crystal & space group & method & electron mean free path at room temperature [nm] \\
\hline
Mg1 Pt2 Zn1 & P4/mmm & phonons alone in PBEsol, at 300 K & 36.1 \\